Computed values

Task: estimate the r2SCAN meta-GGA result for Li2ZnSn2 [I41/amd].
Answer: 3d orbital population per Zn atom (occupied states) 10, normalized first moment of the occupied Zn 3d projected density of states about EF -8.27 eV, 5s orbital population per Sn atom (occupied states) 1.5, normalized first moment of the occupied Sn 5s projected density of states about EF -8.06 eV, 5p orbital population per Sn atom (occupied states) 3.4 and normalized first moment of the occupied Sn 5p projected density of states about EF -3.24 eV

Q: What does r2SCAN meta-GGA give for P1 Pt2 Sr1 [P6222]?
A: The average net Bader charge per Sr atom is 1.44 e, the average net Bader charge per Pt atom is -0.68 e and the average net Bader charge per P atom is -0.09 e.

Q: What does r2SCAN meta-GGA give for Ti5MnCo4 [P4/mmm]?
A: The volume is 13 Å³ per atom.

Q: What does r2SCAN + SOC give for Fe3 La1 Si2 [P63/mmc]?
A: The spin part of the magnetisation is 0.75 T.

Q: What does r2SCAN meta-GGA give for Na2 O6 Pt2 Zn1 [C2/m]?
A: The hull distance is 0.0 meV atom⁻¹, the cohesive energy is 4.14 eV/atom, the volumetric mass density is 7.52 g/cm3 and the formation enthalpy with spin-orbit coupling is -1.246 eV/atom.

Q: What does HSE06 hybrid DFT give for H2 O10 P3 V1 [P21/c]?
A: The computed band gap is 3.4 eV.

Q: What does r2SCAN meta-GGA give for CdZnO2 [Cm]?
A: The average net Bader charge per Cd atom is 1.24 e, the average net Bader charge per Zn atom is 1.26 e and the average net Bader charge per O atom is -1.25 e.

Q: What does r2SCAN+rVV10 give for Ag6 S5 Tl4 [P31m]?
A: The mean energy of the filled sulfur 3p states measured from the valence band edge is -2.58 eV.